First-principles data

RhCoMnHf (F-43m, No. 216) by WC => density of states within about 0.2 eV of the Fermi energy 0.504 states/eV per atom, mean Fermi speed 3.237 10⁵ m/s, spin polarization ratio near the Fermi energy 25.40 %, maximum local spin moment 3.634 Bohr magnetons
Sn2NbSe3S3 (R3, No. 146) by r²SCAN+D3(BJ) => density of states within about 0.2 eV of the Fermi energy 0.227 states/eV per atom
GaNb2C MAX phase (P63/mmc, No. 194), +0.5% uniaxial strain along [0001] by BEEF-vdW => density of states within about 0.2 eV of the Fermi energy 0.447 states/eV per atom, strain energy 0.220 meV atom⁻¹, tension-positive uniaxial stress 0.969 GPa
Ga (Pa-3) by r²SCAN-L (remark: doubtful) => density of states within about 0.2 eV of the Fermi energy 0.374 states/eV per atom
TiAl2 (Cmmm), +2.25% biaxial strain in the (100) plane, other dimensions held by N12 => density of states within about 0.2 eV of the Fermi energy 0.446 states/eV per atom, strain energy 10.06 meV atom⁻¹, direction-averaged in-plane stress σip (positive for tension) 4.795 GPa
NpN (P63mc, No. 186) by PBEsol => density of states within about 0.2 eV of the Fermi energy 2.304 states/eV per atom, mean Fermi speed 0.515 10⁵ m/s, spin polarization ratio near the Fermi energy 96.89 %, G_Hill 20.35 GPa, E_VRH 58.23 GPa, total energy with respect to the NaCl-type structure 380.4 meV atom⁻¹
SnAg2Au2 (C2/c, No. 15) by optB86b-vdW => density of states within about 0.2 eV of the Fermi energy 0.287 states/eV per atom
CaLiGa3 (I-4m2), -4.5% uniaxial strain along [100] by rSCAN => density of states within about 0.2 eV of the Fermi energy 0.329 states/eV per atom
1T-NbSe2 (P-3m1) by r²SCAN+rVV10+SOC => density of states within about 0.2 eV of the Fermi energy 0.593 states/eV per atom, mean Fermi speed 4.593 10⁵ m/s
HgGeBi2 (I-42d), +1.6% uniaxial strain along [110], other dimensions held by r²SCAN => density of states within about 0.2 eV of the Fermi energy 0.156 states/eV per atom, strain energy 1.498 meV atom⁻¹, tension-positive uniaxial stress 0.966 GPa
VSb2S6 (R3, No. 146) by SOGGA11 => density of states within about 0.2 eV of the Fermi energy 0.396 states/eV per atom
CuIrN4 (Cmmm, No. 65) by r²SCAN+rVV10 => density of states within about 0.2 eV of the Fermi energy 0.626 states/eV per atom
LiRhSi2 (P21/m), on the lattice of MgRhSi2 by r²SCAN => density of states within about 0.2 eV of the Fermi energy 0.293 states/eV per atom
Ti (Fd-3m, No. 227) by AM05 => density of states within about 0.2 eV of the Fermi energy 1.231 states/eV per atom, spin polarization ratio near the Fermi energy -33.78 %, maximum local spin moment 0.881 Bohr magnetons
MoGaO4 (Cmmm) by BEEF-vdW => density of states within about 0.2 eV of the Fermi energy 0.241 states/eV per atom
Al5Ru2Ta (I4/mmm, No. 139) by SCAN+rVV10 => density of states within about 0.2 eV of the Fermi energy 0.591 states/eV per atom